DFT results

We ran MACE-MPA-0 (machine-learned potential) on MgHg3CdSe5 (space group C2221) and found that its volume per atom is 30.1 Å3/atom. When Pb4Ca2Se3S3 (space group P2/m) is calculated with LDA, the volume per atom is 25.2 Å3/atom. When HgAg2SiS3Te (space group Cm) ((010)-plane biaxial strain: +1%) is calculated with rMS-RPBEl, the calculated band-gap energy is 0.41 eV. We ran r2SCAN on Ta4Al23 (space group P63/mmc) and found that its lowest optical-branch frequency at the BZ center (negative for an imaginary mode) is 55.96 1/cm. We ran PBEsol on MnFe (space group Pm-3m) and found that its mean density of states in a window of roughly ±0.2 eV centred on E_F is 1.101 states/eV per atom, its Fermi-surface average of v_F is 3.218 10⁵ m/s, its spin polarization near E_F is 48.52 % and its highest spin moment of any atom is 1.706 Bohr magnetons. When Y4AlBi5 (space group I4/m) is calculated with r2SCAN, the D_calc is 7.687 g/cm3, the ⟨d_NN⟩ is 3.072 angstrom, the unit-cell edge length a is 9.915 angstrom, the unit-cell edge length c is 6.273 angstrom and the ⟨d_NN⟩ (Bi site, 6-fold coordination) is 3.138 angstrom. We ran PBEsol on Mn3B (space group Pnma) and found that its mean density of states in a window of roughly ±0.4 eV centred on E_F is 0.995 states/eV per atom, its spin polarization near E_F is 18.35 % and its highest spin moment of any atom is 1.556 Bohr magnetons. When V3FeCo4 (space group I4/mmm) is calculated with r2SCAN (remark: doubtful), the mean density of states in a window of roughly ±0.4 eV centred on E_F is 0.923 states/eV per atom and the highest spin moment of any atom is 2.380 Bohr magnetons. When Cs2Ag2HfSe4 (space group C222) is calculated with r2SCAN, the direction-averaged hole mass m_h (harmonic mean) is 0.805 m0. When Ti3W5 (space group Im-3m) is calculated with MACE-MPA-0 (machine-learned potential), the polycrystalline longitudinal elastic wave velocity v_l is 4.575 km/s, the transverse wave speed c_T in a polycrystalline solid is 2.173 km/s and the Debye temperature derived from elastic moduli is 289.2 K. When Pt5Au (space group P4/mmm) is calculated with PET-OMAD-S (machine-learned potential), the volume per atom is 15.3 Å3/atom. When Hf2TiSe3Te3 (space group P3m1) is calculated with LDA+SOC (remark: doubtful: the average over energy may be far from the value at the Fermi level itself, and can even change the other way), the mean density of states in a window of roughly ±0.2 eV centred on E_F is 0.321 states/eV per atom.